First-principles data

At the transition-state theory on CCSD(T)//PBE0-D3(BJ) level, the gas-phase reaction SiHCl3 + NH3 → SiCl3(NH2) + H2 (remark: not checked against measurements; the barrier from the reactants' complex may be much higher) shows a log10 of the pseudo-first-order rate coefficient (s⁻¹) at 200 °C under 100 Pa of the co-reactant of -15.6, a log10 of the pseudo-first-order rate coefficient (s⁻¹) at 300 °C under 100 Pa of the co-reactant of -12.4 and a log10 of the pseudo-first-order rate coefficient (s⁻¹) at 400 °C under 100 Pa of the co-reactant of -10.2. According to r2SCAN + defect scattering theory, a Cr dopant on an Al site (CrAl) in Al1 Ru1 [Pm-3m] (remark: not checked against measurements; it's magnetic in only some functionals; its electronic state is unsure) has a specific residual resistivity (dilute limit) of 5.26 μΩ cm per at.%. At the r2SCAN+rVV10//rev-vdW-DF2 level, the dissociation of adsorbed Al(N(CH3)2)Cl into Al(N(CH3)2)* and Cl* on Al-terminated γ-TiAl(110) (remark: this method puts whole depositions too far uphill; the slab's lower magnetic state isn't used) shows a surface reaction energy ΔE, each adsorbate in its own cell of 0.92 eV. According to PBEsol, La,Sc-codoped m-Hf0.5Zr0.5O2 (P21/c), 3.12% La and 3.12% Sc per cation site, compensating V_O on 1.56% of O sites (stress-free, one quasi-random Hf15Zr15LaScO63 cell) (remark: not checked against measurements) has a shortest cell edge in the pseudocubic setting of 5.125 Å, an intermediate pseudocubic lattice parameter of 5.204 Å and a long-axis lattice parameter of the pseudocubic cell of 5.294 Å. According to r²SCAN, the asymmetric 33.6° grain boundary (-2 -13 5)/(-3 -3 2) (Σ33) in bcc W has a largest-hole radius (distance to nearest atomic nucleus) of 2.14 Å. According to r2SCAN+rVV10 on rescaled rev-vdW-DF2 geometries, B in place of one Si atom 0.4 Å below the Si-terminated ZrSi2(021) surface (axes c < a < b, B relaxes off the site) (remark: the same calculation in rev-vdW-DF2 missed its lab check on pure metals) has a substitutional impurity formation energy (μ_B set by gaseous BH3 minus 3/2 H2, μ_Si by bulk solid Si) of 0.25 eV and an E_seg (vs. equivalent site 5.3 Å deep, negative when this site is preferred) of -0.65 eV. At the PBEsol + Boltzmann transport with a constant relaxation time level, Ni12 P7 Zr2 [P-6] (r2SCAN structure) (remark: the same calculation in r2SCAN missed its lab check on Hall coefficients for a constant mean free path; the mean Hall coefficient's sign depends on the scattering that is assumed; so anisotropic that a polycrystal's value can lie far from the mean) shows an ordinary RH (B ∥ a, B → 0, 295 K) of 6.30 ×10⁻¹⁰ m³/C, a normal Hall coefficient at 295 K in a weak magnetic field parallel to c (negative for n-type conduction) of 1.46 ×10⁻¹⁰ m³/C and a direction-averaged ordinary low-field Hall coefficient RH at 295 K (negative for electrons) of 4.69 ×10⁻¹⁰ m³/C. According to r2SCAN+rVV10, monoclinic (P21/c) Hf0.5Zr0.5O2 with Ce on 6.25% of the cation sites (clamped to the polar phase's (111) plane at -1% biaxial strain, in its own lowest orientation, one quasi-random Hf15Zr15Ce2O64 cell) (remark: not checked against measurements; the monoclinic phase is strongly distorted) has a ΔE relative to the polar Pca2_1 film of 32.0 meV per formula unit. At the PBE0-D3(BJ) level, the gas-phase reaction [Ag(OH)]2 → 2 Ag(OH) (remark: not checked against measurements) shows a dissociation enthalpy ΔH at 298 K of 163.5 kJ/mol and a ΔS of reaction at T = 298 K and p = 1 bar of 157 J/(mol K). At the r²SCAN level, S at the Σ13 (431)[-111] symmetric tilt grain boundary in fcc Cu (1.02 solute atoms per nm²) (remark: this method missed its lab check) shows a solute segregation energy from its most stable site in bulk Cu to the most favourable segregation site (negative for exothermic segregation) of -1.09 eV. According to r2SCAN+rVV10, (dimethylamino)trimethylsilane adsorbed on ruthenium (0001) with 100% of its fcc hollows filled by adsorbed H (1.01 nm² cell) (remark: not checked against measurements) has an adsorption energy for molecular (undissociated) adsorption, negative if favorable of -0.71 eV. At the DLPNO-CCSD(T)/CBS//B3LYP-D4 plus ωB97M-V/SMD solvation with no outer waters level, the complex formation step Pb(H2O)6²⁺ + Cl⁻ ⇄ PbCl(H2O)3⁺ + 3 H2O in aqueous medium (remark: the same calculation in ωB97M-V/SMD missed its lab check; the method's mean absolute error on like measurements is 9.5 log units) shows a decadic logarithm of the complexation constant at 25 °C of 13.0. At the rev-vdW-DF2 level, dissociation of adsorbed SiBrCl2 into SiCl2* and Br* on Si-terminated t-WSi2(112) (tetragonal) (remark: the saddle is mainly another motion than the bond's breaking) shows a Si-Br bond length in the transition state (breaking bond) of 2.38 Å, a magnitude of the imaginary frequency at the transition state in the rigid-slab approximation of 6 cm-1, a net QTAIM charge on the adsorbate in the transition state of -0.44 e and a ΔE_ZPE‡ for the forward reaction of -0.02 eV. According to rev-vdW-DF2, the band of the Si-H stretch of SiH bonded to two Ge and Si (one mode per cell) at the reacting site after the step SiH2Cl2(g) → SiHCl2* + H* (at the two atoms of one dimer (bare Si and bare Si)) on clean Si0.25Ge0.75(001)-2×1 (2.5 nm² cell) (remark: the product may have lower forms) has a harmonic frequency of 2074 cm-1. According to scalar-relativistic r2SCAN, a neutral H atom interacting with a neutral Ge atom in vacuum (lowest electronic state found, relative to the separate atoms) (remark: not checked against measurements) has an interaction energy ΔE_int at 0.6 Å of 42.90 eV, an interaction energy ΔE_int at 0.7 Å of 25.67 eV, an interaction energy ΔE_int at 0.8 Å of 14.75 eV, an interaction energy ΔE_int at 0.9 Å of 7.823 eV, an interaction energy ΔE_int at 1 Å of 3.425 eV and an interaction energy ΔE_int at 1.1 Å of 0.661 eV. According to LC-ωPBE-D3(BJ)/SMD//B3LYP-D4 with no outer waters, the aqueous conversion of [Cu(P2O7)(H2O)4]²⁻ (octahedral, doublet, ligand bound by 2 phosphoryl O) to [Cu(HP2O7)(OH)(H2O)2]²⁻ (square pyramidal, doublet, ligand bound by 2 phosphoryl O, protonated at phosphoryl O) (balanced by liquid water; ligand, in any protonation state: pyrophosphate) (remark: not checked against measurements) has a standard Gibbs free energy change at 25 °C of 6.2 kJ/mol. At the DD-PBE0 on HSE06 geometries level, the Sn–vacancy complex (SnSi–VSi) in Si (charge -1, spin 1/2, about C2h symmetry, nucleus: Si with 4 Si at 2.36 to 2.38 Å, 6.69 Å from the atom with the most spin, mean of 2 alike) (remark: sensitive to the k-mesh; the isotropic part lacks core polarization) shows an isotropic ²⁹Si hyperfine parameter A_iso of 3.41 MHz and an axial spin-dipolar term b of the ²⁹Si A-tensor (A∥ = a_iso + 2b) of 0.40 MHz. According to HSE06 on r2SCAN geometries, the intrinsic-type stacking fault on the (111) plane of C1 Si1 [F-43m] has a fault energy per unit area of 7.5 mJ/m². At the LAK on r2SCAN geometries level, F-43m SiGe containing 7.3×10²⁰ cm⁻³ of B_Ge defects (3.12% of Ge sites) (ordered alloy, periodic array of neutral dopants, at the undoped r2SCAN lattice, no spin-orbit coupling) (remark: not checked against measurements) shows an EF depth below EV (undoped host in the RBA, same hole density p) of 0.289 eV and an electronic density of states at EF from the undoped band structure, held rigid with the same number of valence band holes of 4.1e+21 per eV per cm³. According to PBEsol with a finer k-mesh on r2SCAN+rVV10 geometries, (0001)-oriented wurtzite AlN between shorted (110)-oriented molybdenum electrodes (12 cation planes thick, bcc Mo strained to fit the film, abrupt single-domain model) (remark: the same calculation in HSE06 missed its lab check) has a φBn at the interface where P points from the electrode into the film of 1.92 eV, an electron barrier height for polarization directed toward the interface of 2.47 eV, a p-type SBH (polarization away from the interface) of 2.31 eV and a φBp at the interface where P points from the film into the electrode of 1.76 eV. At the harmonic transition-state theory on RPBE//rev-vdW-DF2 level, the reaction Ir(EtCp)(cod)* → Ir(EtCp)* + cod* on Ir(111) precovered with 7.4 O per nm² (1.61 nm² cell, cod: 1,5-cyclooctadiene) (remark: DFT didn't follow the whole path; may be too fast, as any rise to the separated fragments isn't counted) shows a log10 of the reactive sticking coefficient at 300 °C, neglecting site blocking by the layer of -24.3. According to r2SCAN-D4//ωB97X-D3(BJ), the gas-phase ion-pair formation e⁻ + AlMe(tBu) → AlMe⁺ + tBu⁻ + e⁻ (remark: not checked against measurements) has a thermochemical threshold at 0 K of 9.16 eV. According to HISS, a self-trapped hole center in the peroxide configuration (q = +2) in a low-density (5.53 g/cm³) a-InGaZnO4 model (on atoms within a few Å of an O site at the top of the valence band, originally bonded to Zn at 1.89 Å, Zn at 1.91 Å, In at 2.13 Å, Fermi level at the conduction band minimum, against the perfect film) (remark: a learned potential made the glass; not checked against measurements, and a related check on crystals missed; one site in one model) has a formation energy in charge state +2 of 4.47 eV. According to r2SCAN on r2SCAN+rVV10 geometries, the reaction Si-H + HF → Si-F + H2 of one molecule with one Si-H bond in a-SiCN:H (21 at.% H, Si46N32C26H28) (at one 1.48 Å bond picked for a low product, with the attacked Si bonded to 1 H and 3 N, and the leaving H to 1 Si) (remark: the same calculation in r2SCAN+rVV10 missed its lab check on reaction energies; the glass is a bond-switching model; this glass's gap and easiest reactions may be those of defects) has a reaction energy E_rxn (w.r.t. the isolated molecule and bare glass, by-product outgassed, negative if downhill) of -1.54 eV. At the harmonic transition-state theory on RPBE//rev-vdW-DF2 level, the reaction CH3CH(CH)NC(CH3)N* → CH3CH(C)NC(CH3)N* + H* on Co(0001) shows a log10 of the rate constant of the forward reaction in s⁻¹ at 200 °C of 7.7, a log10 of the rate constant of the forward reaction in s⁻¹ at 300 °C of 8.7, a log10 of the rate constant of the forward reaction in s⁻¹ at 400 °C of 9.4 and a base-10 logarithm of the per-site reverse rate constant in s⁻¹ at 300 °C and unit coverages of 4.4. At the optB88-vdW//r2SCAN+rVV10 level, the reaction N-H* + PH2(tBu) → N-PH(tBu)* + H2 (PH2(tBu) = (tert-butyl)phosphine) on amorphous Si3N4 with 4.3 NH2 and 4.3 NH per nm² (1.16 nm² cell) (remark: not checked against measurements; its edge-sharing tetrahedra may be unusually reactive; one patch of a glass that a learned potential made; the slab has a lower form) shows a reaction energy to the adsorbed products, relative to the separated reactants of -0.32 eV, an overall reaction energy, separated reactants to separated products of -0.21 eV and a ΔE_des (gaseous product) of 0.11 eV. According to r2SCAN+rVV10, a rutile cell of 8 TiO2 formula units in which hafnium replaces 1 of the titanium atoms ((110) film clamped to the lattice of IrO2, space group Imm2) (remark: not checked against measurements; functionals give different space groups; for one orientation of the dopants) has a mean bond distance around Ti of 1.951 Å, a length of the shortest bond to any titanium atom of 1.866 Å, a Ti effective coordination number of 5.5, a largest deviation of Ti from its ideal lattice site of 0.20 Å, a mean bond distance around Hf of 2.056 Å and a length of the shortest bond to any hafnium atom of 1.999 Å. At the transition-state theory on optB88-vdW//r2SCAN+rVV10 level, the reaction [C4H10O3P]H* + Ru(EtCp)2 → [C4H10O3P]Ru(EtCp)* + EtCpH (Ru(EtCp)2 = bis(ethylcyclopentadienyl)ruthenium) at a full inhibitor layer of butylphosphonic acid (bound by BuPO3H2 + OH* → PC4H10O3* + H2O; 4.5 per nm²) on m-ZrO2(-111) hydroxylated with 4.5 bridging OH nm⁻² (1.33 nm² cell, gas at 10 Pa) (remark: not checked against measurements; the reference layer relaxed to a lower form; with estimated vibrations) shows a log10 of the net rate per site in s⁻¹ at 150 °C, ignoring competing reactions of -26.2, a log10 of the net rate per site in s⁻¹ at 250 °C, ignoring competing reactions of -21.3 and a log10 of the net rate per site in s⁻¹ at 350 °C, ignoring competing reactions of -18.1. According to PBEsol, Hf0.5Zr0.5O2 (Pca2₁) doped with Ce at 3.12% of the cation sublattice (stress-free, one quasi-random Zr16Hf15CeO64 cell, uniform polarization reversal with the polar and spacer layers swapping roles) (remark: not checked against measurements) has an energy of the switched state relative to the initial state, with the dopant sites unchanged of -0.4 meV per formula unit and a half the switched polarization along c of 53.1 μC/cm2. According to r²SCAN, the asymmetric (5 -1 2)/(2 -1 -1) interface between FeB-type TiSi grains misoriented by 56° (remark: a lower structure may exist) has an area-normalised excess volume of 0.22 Å, a nearest-neighbour Si–Si spacing (minimum) of 2.25 Å, a closest Si-Ti approach of 2.40 Å and a nearest-neighbour Ti–Ti spacing (minimum) of 2.83 Å. According to ωB97X-D3(BJ), the pre-reactive complex for the oxidative addition reaction RhCl(CO) + Si2H6 → Rh(SiH3)2Cl(CO) in the gas phase (triplet) has an interatomic distance for the Si–Si bond that undergoes cleavage of 2.33 Å, a Mayer bond order of the breaking Si–Si bond of 0.93, an internuclear distance R(Rh–Si) for the shorter bond formed on going from reactants to products of 2.42 Å, a Mayer bond order of the shorter Rh-Si bond formed in the reaction of 0.49, a rhodium–silicon distance of the longer bond formed during the reaction of 4.04 Å and a bond order from Mayer analysis of the longer Rh–Si bond formed on going from reactants to products of 0.00. According to r²SCAN, ZnO:Si (P6_3mc, N_Si = 5.9×10²⁰ cm⁻³, substitutional on 1.39% of the Zn sublattice) (periodic array of neutral dopants, at the undoped r2SCAN lattice, no spin-orbit coupling) (remark: the same calculation in HSE06 missed its lab check) has an EF relative to the VB edge of 2.396 eV, a shift of the absorption edge to higher energy of 1.301 eV, an electron effective mass from the plasma frequency of 0.471 m_0 and a bare free-carrier plasmon energy of 1.86 eV.